* NiPtW2 (space group Pmmm, orthorhombic): DFT (PBE) N(E) within ~0.2 eV of EF 0.825 states/eV per atom, average Fermi velocity 3.458 10⁵ m/s, G_VRH 95.61 GPa, E_VRH 257.0 GPa, polycrystalline Poisson's ratio ν (Hill average) 0.344, isotropic aggregate VP 4.768 km s⁻¹
* Al2B2N3P (space group Cm, monoclinic): r2SCAN meta-GGA N(E) within ~0.2 eV of EF 0.116 states/eV per atom
* In2Ni3PBr (space group R3m, rhombohedral), +2% biaxial strain in the (0001) plane: DFT (PBEsol) N(E) within ~0.2 eV of EF 0.451 states/eV per atom, E_strain 5.359 meV atom⁻¹, average in-plane stress (tensile positive) 2.674 GPa
* Ir2PtTiSi4 (space group Pm, monoclinic), +3% uniaxial strain along [001], other dimensions held: DFT (PBEsol) N(E) within ~0.2 eV of EF 0.442 states/eV per atom, E_strain 10.87 meV atom⁻¹, longitudinal stress in uniaxial tension (+) or compression (−) 7.665 GPa
* Nb2CN (space group Imm2, orthorhombic), +0.5% biaxial strain in the (001) plane: DFT-LDA N(E) within ~0.2 eV of EF 0.525 states/eV per atom, average Fermi velocity 3.344 10⁵ m/s
* InAuNCl (space group R3m, rhombohedral): PBE+D3(BJ) (remark: doubtful) N(E) within ~0.2 eV of EF 0.125 states/eV per atom
* BeCo2Ti (space group Fm-3m, cubic), +2.25% biaxial strain in the (110) plane: DFT (PBEsol) (remark: doubtful) N(E) within ~0.2 eV of EF 0.192 states/eV per atom
* TaRe2S5Se, sheet, +2.4% uniaxial strain in its plane, at right angles to a shortest lattice vector: DFT (PBE) (remark: doubtful: the average over energy may be far from the value at the Fermi level itself, and can even change the other way) N(E) within ~0.2 eV of EF 0.382 states/eV per atom
* PtCoAl4 (space group P4/mmm): DFT (PBEsol) N(E) within ~0.2 eV of EF 0.479 states/eV per atom
* In3Cu7 (space group C2, monoclinic), +1% uniaxial strain along [010]: DFT (PBE) N(E) within ~0.2 eV of EF 0.269 states/eV per atom, E_strain 0.192 meV atom⁻¹
* MoHfSeTe3 (space group P3m1, trigonal), +2% biaxial strain in the (0001) plane, other dimensions held: DFT (PBE) N(E) within ~0.2 eV of EF 0.226 states/eV per atom
* Sn2Ni2Cu3Ag (space group Amm2, orthorhombic), at 16 GPa: SCAN N(E) within ~0.2 eV of EF 0.370 states/eV per atom
* PbSi4C3Ge2 (space group R3m, rhombohedral), at 4 GPa: DFT-LDA N(E) within ~0.2 eV of EF 0.164 states/eV per atom
* NiPdGe2 (space group Pmn2_1, orthorhombic): DFT (PBE) N(E) within ~0.2 eV of EF 0.300 states/eV per atom
* NbLuSe6 (space group Pm, monoclinic): DFT (PBEsol) N(E) within ~0.2 eV of EF 0.252 states/eV per atom
* L12 Al3Lu, -1% biaxial strain in the (001) plane: DFT (PBE) N(E) within ~0.2 eV of EF 0.344 states/eV per atom, E_strain 2.297 meV atom⁻¹, average in-plane stress (tensile positive) -1.846 GPa